Calculated properties

With PBEsol, we obtain for the Ta2Nb2C3(11-20) surface (R-3m) (d_slab = 7.8 Å) a surface energy of 3.63 J/m².

With r2SCAN, we obtain for a neutral missing Cu atom in Ag3Cu2 (R-3m) (simulation box of 35 atoms) a density of states within about 0.4 eV of the Fermi level of 0.274 states/eV per atom.

With HSE06, we obtain for MgSc4PdCu2 (R-3m) a theoretical band gap of 0.00 eV.

With PBEsol, we obtain for Mg2Cd2Hg4Te7Se (I4mm) a theoretical band gap of 0.00 eV.

Calculations on SrCaGe (F-43m) with HSEsol yield a theoretical smallest direct gap of 0.886 eV.

Calculations on a Cd-on-Al substitution in In2Al (C2/c) (sublattice concentration 1/8) with r2SCAN yield a substitution energy of -0.06 eV.

With r2SCAN, we obtain for a P-on-S substitution (next to 3 La and 3 Y) in La5Y3S8 (R-3m) (6.25% P doping) a lattice constant a of 8.106 Å, a lattice constant c of 20.19 Å, a mean distance from the doped site to its 6 nearest neighbours of 2.855 Å and a change in volume per atom of 0.460 %.

Calculations on a neutral Al-on-Ir antisite (site 3 of 3) in La2Ir4AlSn3 (P-4m2) (30-atom cell) with r2SCAN yield a mean outward shift of the defect site's first shell of neighbours of 0.068 Å and a largest shift of a host atom of 0.179 Å.

With HSE06, we obtain for a (10-10) surface slab of Y3Ni2CuAl3 (≈12-Å-thick layer with the outermost Y substituted by La, indices in the ordered crystal's lattice basis) a work function of 2.44 eV.

Calculations on a neutral Se-on-C antisite in Zr4SnC2Se (P-6m2) (simulation box of 32 atoms) with BLYP (remark: doubtful) yield a density of states within about 0.4 eV of the Fermi level of 0.342 states/eV per atom.

With MVS, we obtain for the Cs2ThI6(111) surface (Fm-3m) (d_slab = 6.9 Å) a theoretical smallest direct gap of 3.976 eV.

Calculations on SrLaTeSe (R3m) with PET-OMat-S (machine-learned potential) yield an elastic constant C44 of 38.94 GPa, a Poisson's ratio (Hill average) of 0.267, a longitudinal speed of sound in a polycrystal of 3.828 km/s, a transverse speed of sound in a polycrystal of 2.158 km/s and an elastic Debye temperature of 224.0 K.

With r2SCANh, we obtain for HfSiO4 (I41/amd) a theoretical widest gap near the Fermi level of 7.004 eV and a theoretical gap between filled and empty levels of 7.004 eV. When HfSiO4 (amorphous) is measured, the band gap is 6.0 eV.

With r2SCAN, we obtain for a S-on-As substitution in Ga6P4AsSb (Pm) (sublattice concentration 1/4) (remark: doubtful) a substitution energy of 0.38 eV.

Calculations on the In2GaP2As(100) surface (I-4m2) (d_slab = 6.1 Å) with r2SCAN yield a surface energy of 0.74 J/m².

Calculations on the SrPd4Bi2(001) surface (P42/mnm) (d_slab = 10.9 Å) with r2SCAN+SOC (remark: doubtful: it includes the strain energy of another functional's geometry) yield a surface energy of 0.93 J/m².

With HSE06, we obtain for the (101) surface of Cu2ZnCl4 (I-42m) (14.2 Å film) an ionization potential of 6.77 eV.

With LDA, we obtain for a sheet of W2Mo3Se10 (Cm) (1 layer) an ionization potential of 5.51 eV.

Calculations on Pb substituting for Cu in SrYCuSe3 (Cmcm) (1 in 6) with HSE06 (remark: doubtful: it includes the strain energy of another functional's geometry) yield a substitution energy of 3.57 eV.

Calculations on Fe8Al7Pt (Fd-3m) (pair in the far arrangement) with PBEsol+DMFT yield a largest lasting moment of a d shell in the paramagnet of 0.878 μB and a largest instantaneous moment of a d shell of 1.826 μB.

With vdW-DF-cx, we obtain for the (110) surface of Ni2P2O7 (C2/m) (9.9 Å film) (remark: not the ground state) a net magnetic moment of 0.36 μB per atom.

Calculations on WMo2VSe8 (P3m1) with rVV10 yield a density of states within about 0.4 eV of the Fermi level of 0.171 states/eV per atom, a spin polarisation near the Fermi level of -24.86 % and a largest spin moment on one atom of 0.925 μB.

Calculations on a Hf-on-Zr substitution in Cs2Cu2ZrTe4 (C222) (sublattice concentration 1/4) with r2SCAN+SOC (remark: doubtful: it includes the strain energy of another functional's geometry) yield a substitution energy of 0.23 eV.

Calculations on HfZr4C4N (I4/mmm) with PBEsol yield a density of states within about 0.2 eV of the Fermi level of 0.169 states/eV per atom.